DFT (r2SCAN) run on ScTi2Fe3 (P4/mmm) finished: density of states within about 0.4 eV of the Fermi energy = 0.699 states/eV per atom
HSE12 run on Rh3Ru4 (#176) finished: theoretical Eg = 0.00 eV
DFT (r2SCAN) run on TiSrO3 (#11), (010) face, film thickness 3.8 Å finished: surface energy per unit area = 0.77 J m⁻²
hybrid DFT (HSE06) run on AuY, thin film exposing the (100) face, ~11 Å thick, outermost Au replaced by Pd finished: work function = 3.41 eV
DFT-PBEsol run on Ga2ZnV, thin film exposing the (100) face, ~9 Å thick, outermost V replaced by Nb finished: average nearest-neighbour interatomic distance = 2.584 Å, vertical distance between the top and bottom atoms = 7.565 Å, distance from a substituted site to the nearest host atom in the film = 2.609 Å
DFT (r2SCAN) run on Al4Ni2Co (#166), Cu dopant on a Ni site, site fraction 1/8 finished: energy of substitution = 0.98 eV
BEEF-vdW run on Cr4AuGaC2 (P-6m2), Se substituting for C, 1 in 8 (remark: doubtful: the cells may be in different spin or electronic states, so their differences needn't come from the stated change) finished: density of states within about 0.4 eV of the Fermi energy = 0.950 states/eV per atom
rVV10 run on CdAt2 (R-3m), sheet, 2 layers finished: electron affinity χ = 4.45 eV
DFT-PBEsol run on diamond-cubic Ge, S substitutional, site fraction 1/54 (remark: doubtful) finished: energy of substitution = 0.96 eV
vdW-DF3-opt1 run on ordered Sn0.6Ge0.4 (#5), Sb dopant on a Sn site (site 1 of 6), site fraction 1/18 finished: density of states within about 0.4 eV of the Fermi energy = 0.163 states/eV per atom
r2SCAN+SOC run on Mo4W2Nb (#107), (110) face, film thickness 11.1 Å (remark: doubtful) finished: density of states within about 0.2 eV of the Fermi energy = 0.663 states/eV per atom
DFT (r2SCAN) run on Ba5Al6 (P-6m2), Rb substituting for Ba (5-fold site), 1 in 15 finished: energy of substitution = 0.99 eV